DFT results

| crystal | symmetry | system | theory | result |
|---|---|---|---|---|
| Pd(111)-supported Pd₃Au | - | - | VASP (RPBE) | lowest exchange energy with the second layer 0.37 eV; height of OH above the scaling line 0.20 eV; overpotential of oxygen reduction 0.706 V; overpotential of hydrogen evolution 0.27 V |
| CoSi2 on Si, type A, Pt first, 2/3 Al in plane 0, doped to 3 × 10²⁰ cm⁻³ | - | - | PBEsol | work of separation 2.63 J/m²; Fermi level's depth in the slab's own bands 0.00 eV |
| Ba₃Al₂Ge₂ | Immm | - | r2SCAN+rVV10 | volume 31.6 Å³ per atom |
| ruthenium with successive overlayers of Ni₃, Re₁ and Ag₁ (strain +2.5%) | - | - | PBEsol | strain energy of magnet and cap 2.33 J/m² |
| PbTi₂SnO₆ | P1̄ | (001) surface | r2SCAN+rVV10 | ionization potential 5.49 eV |
| CdSc₂S₄ thiospinel | - | - | r2SCAN+rVV10 | net moment 0.00 μB per atom |
| Si: the Si(001) surface with 2 Cl and 2 H added, structure 9b0ac3 | - | - | Our DFT code (PBEsol) | energy from the start 0.05 eV |
| Y₄CuSe₃ | I4/mmm | - | r2SCAN+rVV10 | volume 23.6 Å³ per atom |
| Pb2Ti7SnO20 | P2/c | - | HSE06 | calculated least direct gap 2.71 eV |
| CeNiGe | P6₃/mmc | spin polarization neglected | r2SCAN | energy of formation -0.75 eV per atom |
| LaMgFeH7 | R-3m | element: H, temperature: 600, vacancies: 2 | PET-MAD corrected by r2SCAN, by classical dynamics | log10 of H's tracer diffusion coefficient (or its upper limit) at 600 K with 2% of its sites empty, in dynamics under a potential corrected by DFT -5.48 cm²/s; log ionic conductivity of H (or its upper limit) at 600 K with 2% of its sites empty 0.19 log₁₀ of S/cm; activation energy of H's diffusion with 2% of its sites empty, in dynamics under a potential corrected by DFT 0.17 eV |
| Cs₃Rb₄GdO₅ | P1 | O interstitial (Oᵢ) | r2SCAN | binding energy of one added O atom 1.13 eV; volume that one added O atom takes up 8.4 Å³; change of the cell's net moment with one O atom added 0.00 μB |